Computed values

| crystal | symmetry | system | method | remark | result |
|---|---|---|---|---|---|
| rhombohedral CdGa4As4Se | #160 | Se vacancy | r2SCAN with HSE06 band edges | - | no-phonon line energy for hole trapping by the defect in charge state -1 0.95 eV; relaxation energy for hole capture in charge state -1 0.18 eV; mean phonon energy ħω for hole capture at q = -1 17 meV; S (Huang–Rhys, lower bound) for h⁺ capture at q = -1 10.6; classical hole capture barrier (q = -1) 0.86 eV; PL band maximum ħω_max for radiative capture of a VBM hole in charge state -1 0.78 eV |
| orthorhombic Li2MgBr4 | #65 | Na-on-Mg substitution | r2SCAN with HSE06 band edges | further charges may be stable | zero-phonon energy for electron capture at a centre of charge 0 4.47 eV; Franck–Condon relaxation energy on electron trapping by the 0 charge state 1.41 eV; mean energy of the phonons coupled to electron capture by a center of charge 0 23 meV; lower limit of the Huang-Rhys parameter for electron capture at q = 0 60.1; classical NMP barrier (e⁻ capture, initial charge state 0) 1.66 eV; emission peak energy for radiative electron capture in charge state 0 3.06 eV |
| 1T-platinum disulfide | #164 | H at an interstitial site | r2SCAN+rVV10 with HSE06 band edges | further charges may be stable | no-phonon line energy for hole trapping by the defect in charge state -1 0.78 eV; relaxation energy for hole capture in charge state -1 0.16 eV; mean phonon energy ħω for hole capture at q = -1 123 meV; classical hole capture barrier (q = -1) 0.61 eV; PL band maximum ħω_max for radiative capture of a VBM hole in charge state -1 0.62 eV; emission FWHM at 300 K for hole capture in charge state -1 0.33 eV |
| monoclinic AgGeSbO5 | #15 | Ge-on-Sb antisite defect | r2SCAN with HSE06 band edges | further charges may be stable | zero-phonon energy for electron capture at a centre of charge 0 0.91 eV; Franck–Condon relaxation energy on electron trapping by the 0 charge state 0.74 eV; mean energy of the phonons coupled to electron capture by a center of charge 0 55 meV; lower limit of the Huang-Rhys parameter for electron capture at q = 0 13.5; classical NMP barrier (e⁻ capture, initial charge state 0) 0.01 eV |
| tetragonal bismuth chloride oxide | #129 | O-on-Cl antisite defect | r2SCAN+rVV10 with HSE06 band edges | - | zero-phonon energy for electron capture at a centre of charge 0 2.52 eV; Franck–Condon relaxation energy on electron trapping by the 0 charge state 1.43 eV; mean energy of the phonons coupled to electron capture by a center of charge 0 30 meV; lower limit of the Huang-Rhys parameter for electron capture at q = 0 46.9; classical NMP barrier (e⁻ capture, initial charge state 0) 0.21 eV; emission peak energy for radiative electron capture in charge state 0 1.09 eV |
| cristobalite-like germanium diselenide | #122 | Se vacancy | r2SCAN+rVV10 with HSE06 band edges | - | no-phonon line energy for hole trapping by the defect in charge state -1 1.37 eV; relaxation energy for hole capture in charge state -1 0.35 eV; mean phonon energy ħω for hole capture at q = -1 17 meV; S (Huang–Rhys, lower bound) for h⁺ capture at q = -1 20.4; classical hole capture barrier (q = -1) 0.74 eV; PL band maximum ħω_max for radiative capture of a VBM hole in charge state -1 1.02 eV |
| hexagonal La3CuSnSe7 | #173 | F-on-Se substitution, 6c position, (x, y, z) = (0.1, 0.25, 0.47) | r2SCAN+rVV10 with HSE06 band edges | - | no-phonon line energy for hole trapping by the defect in charge state -1 1.46 eV; relaxation energy for hole capture in charge state -1 0.80 eV; mean phonon energy ħω for hole capture at q = -1 12 meV; S (Huang–Rhys, lower bound) for h⁺ capture at q = -1 68.3; classical hole capture barrier (q = -1) 0.13 eV; PL band maximum ħω_max for radiative capture of a VBM hole in charge state -1 0.65 eV |
| rock-salt barium oxide | #225 | Ba vacancy | r2SCAN with HSE06 band edges | - | zero-phonon energy for electron capture at a centre of charge -1 2.57 eV; Franck–Condon relaxation energy on electron trapping by the -1 charge state 0.68 eV; mean energy of the phonons coupled to electron capture by a center of charge -1 35 meV; lower limit of the Huang-Rhys parameter for electron capture at q = -1 19.5; classical NMP barrier (e⁻ capture, initial charge state -1) 1.31 eV; emission peak energy for radiative electron capture in charge state -1 1.89 eV |